Calculated properties

elemental iron (Fe) [No. 229], (100) cleavage through a layer of interstitial H, hydrogen sheet concentration 3.22/nm², equivalent to 1 in every 4 primitive planar cells, neutral supercell, split at an interlayer distance of 1.39 Å by PBEsol → decohesion energy without relaxation at a separation of 2.2 Å beyond the equilibrium interplanar spacing 5.272 J/m², unrelaxed W_sep at large separation 5.955 J/m²
CoSi2 [Fm-3m], cleavage through a sheet of Ge on Si sites in the (111) plane, fluorite-type structure, 2.05 Ge per nm² or 1 per 4 primitive cells of the plane, neutral cell, cut between atomic planes 1.53 Å apart, with Si outermost on both sides by r2SCAN → decohesion energy without relaxation at a separation of 0.25 Å beyond the equilibrium interplanar spacing 0.393 J/m², decohesion energy without relaxation at a separation of 0.41 Å beyond the equilibrium interplanar spacing 0.836 J/m², decohesion energy without relaxation at a separation of 0.45 Å beyond the equilibrium interplanar spacing 0.950 J/m², decohesion energy without relaxation at a separation of 0.65 Å beyond the equilibrium interplanar spacing 1.492 J/m², decohesion energy without relaxation at a separation of 0.9 Å beyond the equilibrium interplanar spacing 2.063 J/m², decohesion energy without relaxation at a separation of 1.4 Å beyond the equilibrium interplanar spacing 2.755 J/m²
titanium disilicide (TiSi2) [No. 63], cleavage along the (001) plane, C49 (a < c < b), cut at a 1.78 Å interlayer spacing, terminations Ti+Si / Ti+Si by r2SCAN → decohesion energy without relaxation at a separation of 0.15 Å beyond the equilibrium interplanar spacing 0.144 J/m², decohesion energy without relaxation at a separation of 0.3 Å beyond the equilibrium interplanar spacing 0.502 J/m², decohesion energy without relaxation at a separation of 0.45 Å beyond the equilibrium interplanar spacing 0.982 J/m², decohesion energy without relaxation at a separation of 0.55 Å beyond the equilibrium interplanar spacing 1.332 J/m², decohesion energy without relaxation at a separation of 0.6 Å beyond the equilibrium interplanar spacing 1.509 J/m², decohesion energy without relaxation at a separation of 0.8 Å beyond the equilibrium interplanar spacing 2.158 J/m²
indium monoarsenide (InAs) [No. 216], cleavage along the (100) plane, cleavage between adjacent In and As planes spaced 1.53 Å apart by r2SCAN → decohesion energy without relaxation at a separation of 0.15 Å beyond the equilibrium interplanar spacing 0.050 J/m², decohesion energy without relaxation at a separation of 0.3 Å beyond the equilibrium interplanar spacing 0.187 J/m², decohesion energy without relaxation at a separation of 0.45 Å beyond the equilibrium interplanar spacing 0.392 J/m², decohesion energy without relaxation at a separation of 0.6 Å beyond the equilibrium interplanar spacing 0.646 J/m², decohesion energy without relaxation at a separation of 0.8 Å beyond the equilibrium interplanar spacing 1.026 J/m², decohesion energy without relaxation at a separation of 1.05 Å beyond the equilibrium interplanar spacing 1.497 J/m²
TiB2 [P6/mmm], cleavage on the (10-11) plane, AlB2-type structure, cut between atomic planes 1.36 Å apart, with B outermost on both sides by r2SCAN → decohesion energy without relaxation at a separation of 1.05 Å beyond the equilibrium interplanar spacing 4.729 J/m², decohesion energy without relaxation at a separation of 1.4 Å beyond the equilibrium interplanar spacing 5.838 J/m², decohesion energy without relaxation at a separation of 1.9 Å beyond the equilibrium interplanar spacing 6.568 J/m², decohesion energy without relaxation at a separation of 2.6 Å beyond the equilibrium interplanar spacing 6.862 J/m², decohesion energy without relaxation at a separation of 3.6 Å beyond the equilibrium interplanar spacing 6.980 J/m², unrelaxed W_sep at large separation 7.012 J/m²
elemental ruthenium (Ru) [No. 194], cleavage along a (0001) plane doped with Co at Ru sites, 15.79 Co atoms/nm² (1 per primitive in-plane cell), charge-neutral supercell, cleaved between atomic layers 2.13 Å apart by r2SCAN → unrelaxed W_sep at large separation 4.830 J/m²
titanium(IV) oxide (TiO2) [No. 141], cleavage along the (001) plane, anatase, split between layers spaced 1.58 Å apart, with O as the outermost layer on each side by r2SCAN → decohesion energy without relaxation at a separation of 1.05 Å beyond the equilibrium interplanar spacing 1.964 J/m², decohesion energy without relaxation at a separation of 1.4 Å beyond the equilibrium interplanar spacing 2.280 J/m², decohesion energy without relaxation at a separation of 1.9 Å beyond the equilibrium interplanar spacing 2.509 J/m², decohesion energy without relaxation at a separation of 2.6 Å beyond the equilibrium interplanar spacing 2.634 J/m², decohesion energy without relaxation at a separation of 3.6 Å beyond the equilibrium interplanar spacing 2.680 J/m², unrelaxed W_sep at large separation 2.686 J/m²
tantalum(III) nitride (TaN) [No. 187], cleavage along a (10-10) plane doped with Al at Ta sites, WC-type, Al at 2.95 atoms/nm² (1 per 4 primitive cells of the plane), neutral cell, cleavage between planes 1.70 Å apart, N outermost on one fracture face and Ta on the other by r2SCAN (remark: r2SCAN probably overstates the clean faces' magnetism) → decohesion energy without relaxation at a separation of 2.2 Å beyond the equilibrium interplanar spacing 5.138 J/m², unrelaxed W_sep at large separation 5.473 J/m²
strontium monoxide (SrO) [No. 225], cleavage along the (100) plane, interlayer spacing 2.58 Å at the cut, mixed Sr/O termination on both faces by r2SCAN → decohesion energy without relaxation at a separation of 1.4 Å beyond the equilibrium interplanar spacing 0.976 J/m², decohesion energy without relaxation at a separation of 1.9 Å beyond the equilibrium interplanar spacing 1.131 J/m², decohesion energy without relaxation at a separation of 2.6 Å beyond the equilibrium interplanar spacing 1.228 J/m², decohesion energy without relaxation at a separation of 3.6 Å beyond the equilibrium interplanar spacing 1.269 J/m², unrelaxed W_sep at large separation 1.279 J/m²
Rh [Fm-3m], cleavage through a sheet of Mn on Rh sites in the (111) plane, 4.0 Mn per nm² or 1 per 4 primitive cells of the plane, neutral cell, cut between atomic planes 2.19 Å apart by r2SCAN (remark: r2SCAN probably overstates the clean faces' magnetism) → unrelaxed W_sep at large separation 4.492 J/m²
molybdenum (Mo) [No. 229], cleavage along a (100) plane doped with Pt at Mo sites, platinum sheet concentration 2.52/nm², equivalent to 1 in every 4 primitive planar cells, neutral supercell, split at an interlayer distance of 1.58 Å by r2SCAN (remark: r2SCAN probably overstates the clean faces' magnetism) → decohesion energy without relaxation at a separation of 0.25 Å beyond the equilibrium interplanar spacing 0.352 J/m², decohesion energy without relaxation at a separation of 0.45 Å beyond the equilibrium interplanar spacing 0.970 J/m², decohesion energy without relaxation at a separation of 0.65 Å beyond the equilibrium interplanar spacing 1.705 J/m², decohesion energy without relaxation at a separation of 0.9 Å beyond the equilibrium interplanar spacing 2.632 J/m², decohesion energy without relaxation at a separation of 1.4 Å beyond the equilibrium interplanar spacing 4.190 J/m², decohesion energy without relaxation at a separation of 2.2 Å beyond the equilibrium interplanar spacing 5.624 J/m²
LiF [Fm-3m], cleavage on the (111) plane, cut between atomic planes 1.15 Å apart, with Li outermost on one side and F on the other by r2SCAN → decohesion energy without relaxation at a separation of 0.15 Å beyond the equilibrium interplanar spacing 0.116 J/m², decohesion energy without relaxation at a separation of 0.3 Å beyond the equilibrium interplanar spacing 0.428 J/m², decohesion energy without relaxation at a separation of 0.45 Å beyond the equilibrium interplanar spacing 0.890 J/m², decohesion energy without relaxation at a separation of 0.6 Å beyond the equilibrium interplanar spacing 1.457 J/m², decohesion energy without relaxation at a separation of 0.8 Å beyond the equilibrium interplanar spacing 2.321 J/m², decohesion energy without relaxation at a separation of 1.05 Å beyond the equilibrium interplanar spacing 3.480 J/m²